Compound, Case, Theory, Remark, Result
bare monoclinic HfO2(-111), "band of the rock of CH3 bonded to Si (the highest in wavenumber of 3 such; 3 modes per cell) at the reacting site after the step SiMe3(NMe2) → SiMe3* + NMe2*, 1.3 nm² cell", GGA-PBEsol, "not checked against measurements; the product may have lower forms; rough, from few k-points", "infrared intensity (per cell, summed over both in-plane directions) 360 km/mol"
amorphous SiO2 with 4.1 OH/nm², "band of the Mo-Cl stretch of Cl bonded to Mo (mixed with the skeletal bend at Mo bonded to three Cl and two O; one mode per cell) at the reacting site after the step O-H* + O-MoCl4* → (O)2MoCl3* + HCl (earlier: MoCl5 binds at O-H and loses Cl as HCl), 1.5 nm² cell", r²SCAN+rVV10, "not checked against measurements; one small patch, and a learned potential made the glass; the product may have lower forms; less sure, as it couples to atoms that were held", "infrared intensity (per cell, field normal to the surface) 46 km/mol"
bare Si(001)-2×1, "band of the antisymmetric C-H stretch of CH3 bonded to Si (2 modes per cell) at the reacting site after the step SiH3CH3(g) → SiH2CH3* + H* (at the two atoms of one dimer (bare Si and bare Ge)), 2.4 nm² cell", rev-vdW-DF2, not checked against measurements; the product may have lower forms, "infrared intensity (per cell, field normal to the surface) 2.8 km/mol"
uncovered (0001) face of ruthenium, "band of the Mo-Cl stretch of Cl bonded to Mo (mixed with the Ru-O stretch of O bonded to Mo and Ru; one mode per cell) at the reacting site after the step MoO2Cl2 → MoO2Cl* + Cl*, 1.0 nm² cell", r²SCAN+rVV10, not checked against measurements; the product may have lower forms, "infrared intensity (per cell, field normal to the surface) 16 km/mol"
β-Si3N4(0001) covered with NH2 (6.0 nm⁻²) and NH (6.0 nm⁻²), "band of the N-H stretch of weakly hydrogen-bonded NH bonded to two Si (mixed with the antisymmetric N-H stretch of NH2 bonded to Hf and Si; one mode per cell) at the reacting site after the step N-H* + Hf(NMe2)4 → N-Hf(NMe2)3* + HNMe2, 1.5 nm² cell", GGA-PBEsol, "not checked against measurements; the product may have lower forms; rough, from few k-points", "infrared intensity (per cell, summed over both in-plane directions) 120 km/mol"
uncovered (0001) face of cobalt, "band of the scissor of CH2 bonded to C and S (one mode per cell) at the reacting site after the step EtSH → SEt* + H* (EtSH dissociates at a bond to H), 0.8 nm² cell", GGA-PBEsol, not checked against measurements; the product may have lower forms, "infrared intensity (per cell, field normal to the surface) 0.1 km/mol"
hydroxyl-covered (0001) face of alpha-Al2O3 with 15.3 bridged OH groups/nm², "band of the bend of OH bonded to two Al (the 3rd highest in wavenumber of 3 such; 2 modes per cell) at the reacting site before the step O-H* + MoF6 → O-MoF5* + HF, 1.4 nm² cell", r²SCAN+rVV10, "not checked against measurements; less sure, as it couples to atoms that were held", "infrared intensity (per cell, field normal to the surface) 4.6 km/mol"
"Si0.5Ge0.5(100), with OH on each dimer's Si and H on its Ge, on alternate sides of the row", "band of the Ge-H stretch of GeH bonded to three Si (one mode per cell), 1.2 nm² cell", rev-vdW-DF2, not checked against measurements; one random arrangement of the alloy, "infrared intensity (per cell, field normal to the surface) 12 km/mol"
clean Si0.25Ge0.75(001)-2×1, "band of the Si-Si stretch of SiH3 bonded to Si (mixed with the motion of the slab's own bonds; one mode per cell) at the reacting site after the step SiH4(g) → SiH3* + H* (at the two atoms of one dimer (bare Si and bare Si)), 2.5 nm² cell", GGA-PBEsol, "not checked against measurements; the product may have lower forms; rough, from few k-points", "infrared intensity (per cell, summed over both in-plane directions) 0.3 km/mol"
clean Si0.75Ge0.25(001)-2×1, "band of the symmetric Si-H stretch of SiH3 bonded to Si (one mode per cell) at the reacting site after the step SiH4(g) → SiH3* + H* (at the two atoms of one dimer (bare Si and bare Si)), 2.4 nm² cell", r²SCAN+rVV10, "not checked against measurements; this method's intensities are noisy on Si and Ge, and weak ones by twofold or more; the product may have lower forms", "infrared intensity (per cell, field normal to the surface) 5.7 km/mol"